Simulation summary

crystal, space group, case, method, remark, result
monoclinic HfO2, P21/c, "N on O's site next to interstitial F, charge -1, spin 1/2, on the O site with 3 Hf at a mean 2.08 Å, about C1 symmetry, nucleus: O with 3 Hf at 2.04 to 2.09 Å, 2.44 Å from the atom with the most spin", r2SCAN on HSE06 geometries, this charge is never the stable one, oxygen-17 quadrupole coupling constant (QCC) 0.64 MHz; spin-up minus spin-down electron count in the atom's Voronoi cell 0.073 electrons
"polar orthorhombic (Pca21) HfO2 with Y on 12.5% of the cation sites and compensating vacancies on 3.12% of the O sites, with the dopants filling adjacent cation planes in turn, normal to the polar phase's a axis", -, "stress-free, Hf28Y4O62 cell", PBEsol, -, "one third of the trace of the static dielectric tensor at fixed strain 23.5; static k value along the long a-axis at fixed strain 20.3; b-axis static k value at fixed strain 24.1; polar-axis (c) static dielectric constant, strain-clamped 26.0"
methylated amorphous SiO2 with 2.8 × 10¹⁴ Si-CH3/cm² and 1.4 × 10¹⁴ OH/cm² (SiOCH model), -, "reaction O-H* + Ti(NMe2)4 → O-Ti(NMe2)3* + HNMe2 (Ti(NMe2)4 = tetrakis(dimethylamido)titanium), at a gas pressure of 10 Pa, in a 1.45 nm² simulation cell", transition-state theory on optB88-vdW//r2SCAN+rVV10, r2SCAN+rVV10 missed its lab check on sticking probabilities; an upper limit; no saddle was found; one patch of a glass that a learned potential made; the slab may have a lower form, log10 of the reaction probability at 250 °C 0.0
amorphous InGaZnO4, -, "Ga atom (bonded to 4 O; 3.72 Å from the defect) at interstitial H (charge -1; as a hydroxyl; nearest metals Ga at 2.6 Å, Zn at 2.6 Å, Zn at 2.7 Å, In at 3.0 Å and Ga at 3.2 Å)", HSE06 on r2SCAN geometries, "such values missed their lab check; a learned potential made the glass; it may ionize in a larger cell; metals trap two of the electrons, and in HSE06 such forms are almost never as stable as charge +1; includes a lasting rearrangement of the glass", nuclear quadrupole coupling constant C_Q of ⁷¹Ga 23.6 MHz
B1 MgO with 4 substitutional Be on the Mg sublattice per 16-formula-unit supercell, -, "one quasi-random cell, (001) film at +1% biaxial strain, space group P1, pseudocubic axes a ≤ b, single domain at 0 K and fixed strain", LDA, "not checked against measurements; r2SCAN+rVV10 misses the rise in permittivity seen in real (Be,Mg)O films", cross-plane relative permittivity εr from the D–E chord between ±1 MV/cm 9.37; induced polarization along the film normal at E = 1 MV/cm 0.74 μC/cm²; out-of-plane Wst at 1 MV/cm 0.37 J/cm³
the gas-phase dissociative electron attachment e⁻ + IrH(PF3) → Ir(PF3)⁻ + H, -, -, PBE0-D3(BJ)//ωB97X-D3(BJ), not checked against measurements; a ground state's spin is unsure, thermodynamic energy threshold E_thr at 0 K 1.54 eV
GeS2 (amorphous), -, "one H2 molecule, at the transition state in the bottleneck of one simulation cell, centered 2.71 Å from the nearest atom of the unperturbed glass, shortest contact H···S 2.71 Å", r2SCAN+rVV10, a learned potential made the glass, net charge of the molecule from Bader analysis -0.01 e; molecular bond length d 0.746 angstrom; largest single-atom displacement of the glass network 0.49 angstrom; strain energy stored in the glass 0.05 eV
surface reaction cyclo[C(CHCH2)CCHCHCH](ads) → cyclo[C(CHCH2)CCCHCH](ads) + H(ads) on Ru(10-15), -, -, harmonic transition-state theory on r2SCAN+rVV10//rev-vdW-DF2, the same calculation in rev-vdW-DF2 missed its lab check on barriers, "decadic logarithm of the forward rate coefficient in s⁻¹ at 200 °C 5.5; decadic logarithm of the forward rate coefficient in s⁻¹ at 300 °C 6.9; decadic logarithm of the forward rate coefficient in s⁻¹ at 400 °C 7.8; lg(k_rev/s⁻¹) at 300 °C, site-normalised, unit coverages 6.2"
"1,3-cyclohexadiene on the Cu(111) surface", -, "chd: 1,3-cyclohexadiene", RPBE//rev-vdW-DF2, the same calculation in rev-vdW-DF2 missed its lab check, "surface binding energy of the adsorbate, Eb (negative if bound) 0.54 eV; formation energy (reference species: CH4(g), H2(g)) 7.80 eV"
"bare CoSi2(111), ending in a Si-Co-Si trilayer", -, "Si atom (in SiH3; bonded to 3 H, and to Co and Si of the surface) of reacted SiH3Cl (split into SiH3 (on Co and Si) and Cl (on Co and Si)), coverage 0.91 per nm²", PBEsol ΔSCF on r2SCAN+rVV10 geometries, not checked against measurements; other products may be lower, "shift in Si 2p3/2 binding energy from that of Si bonded to 3 H and Cl in SiH3Cl vapor, after adding the surface's pre-adsorption work function -2.81 eV"
BN, F-43m, "gallium replacing boron (Ga_B), electrically neutral, 1x10^20 defects/cc", HSE06 (partly with r2SCAN force constants) + T-matrix and Boltzmann transport, the same calculation in r2SCAN missed its lab check, suppression of the phonon thermal conductivity at 300 K 59 %; excess thermal resistivity at 300 K 1.6 m K/kW
baddeleyite (ZrO2), -, "chlorine–vacancy complex (Cl_O–V_O), charge -2, spin 1/2, on the O site with 4 Zr at a mean 2.21 Å and the O site with 3 Zr at a mean 2.09 Å, about C1 symmetry, nucleus: Zr with 6 O at 2.08 to 2.28 Å, 3.28 Å from the atom with the most spin", r2SCAN on HSE06 geometries, -, spin-up minus spin-down electron count in the atom's Voronoi cell 0.090 electrons
gas-phase reaction WO2I2 + SiH4 → WO2HI + SiH3I, -, -, transition-state theory on PBE0-D3(BJ), not checked against measurements, log10 of the pseudo-first-order rate constant in s⁻¹ at 100 Pa of co-reactant and 200 °C -8.3; log10 of the pseudo-first-order rate constant in s⁻¹ at 100 Pa of co-reactant and 300 °C -6.4; log10 of the pseudo-first-order rate constant in s⁻¹ at 100 Pa of co-reactant and 400 °C -5.0
CH3C(C)CH adsorbed on Al-terminated γ-TiAl(110), -, -, r2SCAN+rVV10//rev-vdW-DF2, the same calculation in rev-vdW-DF2 missed its lab check; the slab's lower magnetic state isn't used, "formation energy (reference species: CH4(g), H2(g)) 4.18 eV"
gas-phase reaction In(OEt)3 + HF → InF(OEt)2 + EtOH, -, -, r2SCAN-D4//PBE0-D3(BJ), not checked against measurements, ΔH(298 K) of reaction -32.8 kJ mol⁻¹
a free-standing (101) film of 8 cation layers cut from polar orthorhombic (Pca21) Hf0.5Zr0.5O2, -, "polar axis c, Hf and Zr in alternate planes, with 1 × (O replaced by N on the positive face and H⁺ added on the negative face) per 37 Å² cell", r2SCAN on r2SCAN+rVV10 geometries, not checked against measurements, "specific surface energy (mean of both faces, relative to the crystal and free NH3 and H2O at 0 K) 2.06 J/m2; E_form referenced to monoclinic P21/c bulk and free molecular NH3 and H2O at 0 K 645.4 meV per cation; parent-crystal ΔE vs. bulk monoclinic (P21/c) 54.6 meV per cation; reaction energy per pair of surface charges added to the bare film, consuming NH3 and releasing H2O (negative = favorable) 0.490 eV"
CH3CH2CH2CH bound to the silicon-terminated (10-11) face of hexagonal-phase MoSi2, -, -, RPBE//rev-vdW-DF2, the same calculation in rev-vdW-DF2 missed its lab check, "formation energy (reference species: CH4(g), H2(g)) 3.14 eV"
the Os adatom on Al-terminated CsCl-type OsAl(111), -, "ideal cut, lowest-energy termination", r²SCAN, not checked against measurements; uses lower magnetic states in which it wasn't relaxed; this ideal face wouldn't be stable in equilibrium, ν* (Vineyard) 9.8 THz; absolute value of the imaginary phonon frequency of the saddle-point configuration 2.0 THz
gas-phase dissociative ionization e⁻ + HfF4(NCMe) → HfF4 + MeCN⁺ + 2 e⁻, -, NCMe: acetonitrile, PBE0-D3(BJ)//ωB97X-D3(BJ), not checked against measurements, thermodynamic energy threshold E_thr at 0 K 12.56 eV
amorphous oxide of In and Zn in the atomic ratio 1:2, -, "H atom (of a hydroxyl; nearest O at 0.979 and 1.86 Å; its O has Zn at 2.04 Å (which has 4 O), In at 2.17 Å (6 O), In at 2.24 Å (5 O)) at interstitial H (charge +1; as a hydroxyl; nearest metals Zn at 2.5 Å, In at 2.5 Å, In at 2.7 Å, In at 2.7 Å and In at 2.8 Å)", HSE06 on r2SCAN geometries, "such values missed their lab check, which had only other elements; a learned potential made the glass", ²H quadrupole coupling constant C_Q 0.246 MHz; EFG asymmetry parameter η 0.02
Cu atom dissolved interstitially in amorphous WN, -, "optimized from starting points in the largest free-volume pockets, avg. over sites", r²SCAN, this method missed its lab check; a learned potential made the glass; other atoms move most in some hops; single hops understate the barrier to diffusion, "migration barrier of the lowest-energy single hop, relative to its starting site 0.90 eV; solution energy at the saddle point of the lowest-barrier hop, relative to bulk Cu 1.80 eV"
gaseous TaF4Cl⁺, -, "doublet, cation of: chlorotetrafluorotantalum", ωB97X-D3(BJ), -, maximum bond angle θ(F-Ta-F) 118 degrees
"NH2/OH/NH-terminated amorphous Si2N2O (1.7, 3.4 and 3.4 groups/nm², respectively)", -, "reaction N-H* + Si3H8 → N-SiH(SiH3)2* + H2, supercell area of 1.18 nm²", rev-vdW-DF2//r2SCAN+rVV10, r2SCAN+rVV10 missed its lab check on barriers; its edge-sharing tetrahedra may be unusually reactive; one patch of a glass that a learned potential made; the slab has a lower form, transition-state energy relative to the adsorbed state 1.59 eV; energy of the transition state with respect to the separated reactants 1.07 eV
amorphous Si3N4 with 4.3 NH2 and 4.3 NH per nm², -, "bis(ethylcyclopentadienyl)ruthenium adsorbed on a full inhibitor layer of acetic acid (bound by AcOH + NH2* → C2H3O2* + NH3; 4.3 per nm²), less one molecule per cell,, 1.16 nm² cell", r2SCAN+rVV10, one patch of a glass that a learned potential made; the slab has a lower form, d_min(Ru_molecule–H_inhibitor) 2.85 angstrom; precursor Ru height relative to the top of the undisturbed layer (highest heavy atom) 1.0 angstrom; Bader net charge of the adsorbate 0.04 e